DFT results

Within DFT-PBEsol, B2 PdBe is found to have a magnetic moment of 0.00 μB per atom.
BaZnO (Cmcm, orthorhombic) was studied in DFT (r2SCAN), where its magnetic moment equals 0.00 μB per atom.
Co4AsO7 (F-43m, cubic) was studied in r2SCAN+U, where its magnetic moment equals 0.00 μB per atom.
Bi2CdO2F4 (I4mm, tetragonal) was studied in r2SCAN+rVV10, where its magnetic moment equals 0.00 μB per atom.
Within r2SCAN+rVV10, (NO2)Cu2F5 (C2/c) is found to have a magnetic moment of 0.00 μB per atom.
Within DFT (r2SCAN), Hf2Ni5N (Pmmm, orthorhombic) (remark: the magnetic order is undecided) is found to have a magnetic moment of 0.01 μB per atom.
Within DFT (r2SCAN), MgPdCu (I4/mmm, tetragonal) is found to have a magnetic moment of 0.00 μB per atom.
Within DFT (r2SCAN), NaZnAs (P4/nmm, tetragonal) is found to have a magnetic moment of 0.00 μB per atom.
Within DFT (r2SCAN), SrAuGe (I41md, tetragonal) is found to have a magnetic moment of 0.00 μB per atom.
Within r2SCAN+rVV10, MgTa2O6 (Pbcn, orthorhombic) is found to have a magnetic moment of 0.00 μB per atom.
Within hybrid DFT (HSE06), rutile-type PdF2 is found to have a magnetic moment of 0.00 μB per atom.
Within DFT (r2SCAN), RhVO4 (Cmmm) is found to have a magnetic moment of 0.03 μB per atom.
Within r2SCAN+U, CoZrRuO6 (Pna21, orthorhombic) is found to have a magnetic moment of 0.00 μB per atom.
MgMnScO4 (P43) was studied in r2SCAN+U (remark: the magnetic order is undecided), where its magnetic moment equals 0.21 μB per atom.
LaHfO2(AsO4) (P-1) was studied in r2SCAN+rVV10, where its magnetic moment equals 0.00 μB per atom.
NaCu2Se2 (I4/mmm, tetragonal) was studied in r2SCAN+rVV10, where its magnetic moment equals 0.00 μB per atom.